Computed values

[r²SCAN] Fe5Co3Ni2 (P4/mmm): density of states N(E) averaged over approximately EF ± 0.2 eV = 0.844 states/eV per atom, spin polarisation of the electronic states near the Fermi level = -71.63 %, largest local spin magnetic moment μ_spin = 2.927 μ_B
[RPBE] InScN2 (#12), +2% (001) biaxial strain: calculated E_gap = 1.80 eV
[MACE-MPA-0 (machine-learned potential)] WCr3Sb4 (#10) (remark: doubtful: it relaxed to a cell whose proportions differ from the given one's by over 8%): average volume per atom = 21.1 Å³ per atom
[ADP (force field)] alpha-zirconium (#194), (0001) biaxial strain, ε∥ = -3.6%, ε⊥ = 0 (remark: without LO-TO splitting): highest optical phonon frequency at Γ = 192 cm-1
[PBE+D3(BJ)+SOC] cesium iodide (CsI) (#225), -1.5% (001) biaxial strain: CBM effective mass = 0.33 m_0; vs measured: unstrained CsI (CsCl type, Pm-3m): electron mass 0.42 m_e (band mass, not polaron mass)
[SevenNet-l3i5 (machine-learned potential)] NbRuBa2O6 (#225): modulus of rigidity (Hill average) = 71.47 GPa, Young's modulus (Voigt–Reuss–Hill average) = 187.4 GPa, Poisson's ratio (Voigt–Reuss–Hill average) = 0.311, polycrystalline longitudinal sound velocity = 6.218 km/s, isotropic aggregate VS = 3.255 km/s, ΘD (elastic) = 450.8 K
[PET-OMAD-S (machine-learned potential)] AlBAs2 (#160), -1.5% uniaxial strain parallel to [0001] (remark: without LO-TO splitting): highest optical phonon frequency at Γ = 636 cm-1
[PBE+U] Sr4HfMn3O12 (Cmmm): average volume per atom = 12.3 Å³ per atom
[r²SCAN] TiHfB4 (#191): minimum optical phonon frequency ω_min at the Γ point (imaginary modes negative) = 224.1 cm-1
[r²SCAN] HfTiCN (#123): density of states N(E) averaged over approximately EF ± 0.2 eV = 0.276 states/eV per atom, Fermi velocity averaged over the Fermi surface = 7.105 10⁵ m/s
[HSEsol] indium monoselenide (InSe), freestanding sheet: CBM depth below vacuum = 4.07 eV
[GGA-PBE] Cd3Zn2O5 (R-3m), +2% uniaxial strain along [0001] (remark: doubtful): density of states N(E) averaged over approximately EF ± 0.2 eV = 0.022 states/eV per atom
[DFT-LDA] zinc telluride (ZnTe) (#216): modulus of rigidity (Hill average) = 26.34 GPa, Young's modulus (Voigt–Reuss–Hill average) = 68.24 GPa, stiffness matrix element C11 = 78.27 GPa, stiffness matrix element C12 = 44.27 GPa, stiffness matrix element C44 = 35.33 GPa; vs measured: shear modulus 23.5 GPa, Young's modulus 61.1 GPa, C11 71.3 GPa (300 K), C12 40.78 GPa (cubic, single crystal, 298 K), C44 31.2 GPa (cubic)
[GGA-PBE] germanium selenide (GeSe), freestanding sheet, biaxially strained in plane by +3%: minimum optical phonon frequency ω_min at the Γ point (imaginary modes negative) = 67.65 cm-1
[GGA-PBE] InTlZnO4 (#160): average volume per atom = 14.2 Å³ per atom
[r²SCAN] WMoS4, sheet, +0.75% uniaxial strain in its plane, at right angles to a shortest lattice vector: valence band maximum below the vacuum level = 5.99 eV